First-principles data

Within DFT (LDA), HfSe$_2$BrCl [P1, triclinic] is found to have a ΔH$_f$ of -1.41 eV per atom. TiNb2Si2C5 [P3m1] was studied in SevenNet-0 (machine-learned potential), where its lowest optical-branch frequency at the BZ center (negative for an imaginary mode) equals 52.36 cm-1. Within DFT (r2SCAN), TeO$_3$ [R$\bar{3}$c, rhombohedral] (under uniaxial strain of +0.8% in the [0001] direction) is found to have an average transverse strain of -0.368 %. Hf$_3$Te$_2$ [I4/mmm, tetragonal] (under uniaxial strain of +3% in the [100] direction) was studied in r2SCAN+D3(BJ), where its lowest optical-branch frequency at the BZ center (negative for an imaginary mode) equals 58.50 cm-1. Within TM, NbAgCo$_4$ [F$\bar{4}$3m, cubic] (remark: doubtful) is found to have a ΔH$_f$ of 0.01 eV per atom. Within PBEsol+D4+SOC, Al4PAsSb2 [Pmm2] is found to have a bulk modulus K of 67 GPa. LaTiNi$_2$Ge$_2$ [P$\bar{3}$m1, trigonal] was studied in DFT (LDA), where its ΔH$_f$ equals -0.80 eV per atom. Pb$_2$HfZrO$_6$ [R3, rhombohedral] was studied in WC, where its computed bandgap energy equals 2.92 eV. Within hybrid DFT (HSE06), MgCd$_3$S$_2$Te$_2$ [Fmm2, orthorhombic] is found to have a computed bandgap energy of 1.70 eV. Ca2Pd2Ru2Si3Ge [C2] was studied in DFT-PBEsol, where its polycrystalline P-wave velocity equals 5.899 km s⁻¹, its speed of sound (shear waves, polycrystal) equals 3.381 km s⁻¹ and its Debye temperature from elastic wave velocities equals 435.9 K. HgBr3 [C2] was studied in DFT-PBEsol, where its V/N equals 35.8 Å3/atom. 4H-ZnS (strained +4.5% in shear between [1$\bar{1}$00] and [11$\bar{2}$0]) was studied in DFT (r2SCAN), where its E$_{strained}$ − E$_{unstrained}$ equals 4.293 meV/atom and its shear component of the stress tensor equals 1.559 GPa.